Simulation summary

Within r2SCAN+rVV10, Cs₃Bi₂P₃S₁₂ in No. 14 is found to have a S 3p orbital occupancy per atom of 4.6 and an occupied S 3p band center relative to the valence band maximum of -2.21 eV.
NiMn₂Fe₃(PO₄)₆ in No. 1 was studied in r2SCAN+U, where its Ni 3d orbital occupancy per atom equals 8.0, its occupied Ni 3d band center relative to the valence band maximum equals -3.08 eV, its Mn 3d orbital occupancy per atom equals 4.9, its occupied Mn 3d band center relative to the valence band maximum equals -3.83 eV, its Fe 3d orbital occupancy per atom equals 5.6 and its occupied Fe 3d band center relative to the valence band maximum equals -5.78 eV.
La₃RuPd in No. 2 was studied in r2SCAN meta-GGA, where its Pd 4d orbital occupancy per atom equals 9.3 and its centroid of the occupied Pd 4d PDOS (EF = 0) equals -3.31 eV.
Ba₆Ag₅Sn in No. 71 was studied in r2SCAN meta-GGA, where its Ba 5p orbital occupancy per atom equals 6.0, its centroid of the occupied Ba 5p PDOS (EF = 0) equals -14.32 eV, its Ag 4d orbital occupancy per atom equals 9.9, its centroid of the occupied Ag 4d PDOS (EF = 0) equals -4.81 eV, its Sn 5s orbital occupancy per atom equals 1.8 and its centroid of the occupied Sn 5s PDOS (EF = 0) equals -6.70 eV.
Within r2SCAN meta-GGA, La₅Ir₂AgIn₂ in No. 127 is found to have a La 5d orbital occupancy per atom of 2.1, a centroid of the occupied La 5d PDOS (EF = 0) of -2.23 eV, a La 4f orbital occupancy per atom of 0.2, a centroid of the occupied La 4f PDOS (EF = 0) of -1.99 eV, an Ir 5d orbital occupancy per atom of 7.9 and a centroid of the occupied Ir 5d PDOS (EF = 0) of -2.75 eV.
Rb₂PbNpS₄ in No. 10 was studied in r2SCAN+rVV10, where its Np 5f orbital occupancy per atom equals 3.9, its occupied Np 5f band center relative to the valence band maximum equals -0.92 eV, its S 3p orbital occupancy per atom equals 4.8 and its occupied S 3p band center relative to the valence band maximum equals -2.07 eV.
Within r2SCAN+rVV10, Ba₂Sr₂Bi₂Se in No. 139 is found to have a Ba 5p orbital occupancy per atom of 6.0, an occupied Ba 5p band center relative to the valence band maximum of -14.15 eV, a Bi 6s orbital occupancy per atom of 1.9, an occupied Bi 6s band center relative to the valence band maximum of -9.54 eV, a Bi 6p orbital occupancy per atom of 4.9 and an occupied Bi 6p band center relative to the valence band maximum of -1.00 eV.
Within r2SCAN meta-GGA, Zr₂InSb₂ in No. 127 is found to have a Zr 4d orbital occupancy per atom of 3.2, a centroid of the occupied Zr 4d PDOS (EF = 0) of -2.03 eV, an In 5s orbital occupancy per atom of 1.4, a centroid of the occupied In 5s PDOS (EF = 0) of -5.27 eV, an In 5p orbital occupancy per atom of 1.8 and a Sb 5s orbital occupancy per atom of 1.5.